Simulation summary

HSE run on wurtzite gallium nitride (P63mc), (C(Ga)–C(Ga)) defect complex (remark: shallow levels aren't counted) finished: upper limit of the stable charge-state range = 3 e, lowest stable charge state = -2 e
HSE run on diamond cubic silicon (Fd-3m), (Si(i)–As(Si)) defect complex (remark: shallow levels aren't counted) finished: upper limit of the stable charge-state range = 3 e
HSE run on zinc-blende silicon carbide, (B(C)–B(C)) defect complex (remark: shallow levels aren't counted) finished: upper limit of the stable charge-state range = 1 e, lowest stable charge state = -2 e
HSE run on α-Al2O3 (R-3c), C on Al's site next to Y on Al's site (remark: the host may rearrange around C_Al–Y_Al(+3); shallow levels aren't counted) finished: upper limit of the stable charge-state range = 3 e
HSE run on monoclinic HfO2 (P21/c), Al on Hf's site next to Ca on Hf's site (remark: the host may rearrange around Al_Hf–Ca_Hf(0); shallow levels aren't counted) finished: upper limit of the stable charge-state range = 0 e
HSE run on rutile (titanium dioxide), (H(i)–v(Ti)) defect complex (remark: sensitive to the host's soft mode; the host may rearrange around v_Ti–H_i(+1); shallow levels aren't counted) finished: upper limit of the stable charge-state range = 1 e
HSE run on cubic boron nitride (F-43m), (v(N)–Si(B)) defect complex (remark: shallow levels aren't counted) finished: upper limit of the stable charge-state range = 2 e, lowest stable charge state = -2 e